With r²SCAN molecular dynamics, we obtain for one impact of a neutral 35 eV Ar atom on clean monoclinic HfO2(-111) surface (0° incidence, aim 0.1 Å from the highest Hf atom, line of flight 1.69 Å from O at 0 Å and 0.10 Å from Hf at −0.9 Å relative to the top, T_slab = 0 K) (remark: the total energy wasn't well conserved; one trajectory, not a mean) an E_kin of the remaining atoms at the final time step (590 fs) of 5.18 eV, a potential-energy increase ΔEp in the final frame, at 590 fs of 6.12 eV and an E_diss (damping into the surrounding solid, end of the 590 fs run) of 9.27 eV.
With r²SCAN molecular dynamics, we obtain for one impact of a neutral 50 eV Xe atom on (2×1)-reconstructed silicon (100) surface with one chlorine atom bonded to each dimer atom (0° incidence (along the normal), aimed 0.1 Å from the top Si atom, passing an Cl 1.9 Å above the top at 0.75 Å and an Si at the top at 0.10 Å, slab temperature 0 K) (remark: one trajectory, not a mean) an E_kin of the remaining atoms at the final time step (828 fs) of 7.31 eV, a potential-energy increase ΔEp in the final frame, at 828 fs of 14.65 eV and an E_diss (damping into the surrounding solid, end of the 828 fs run) of 26.21 eV.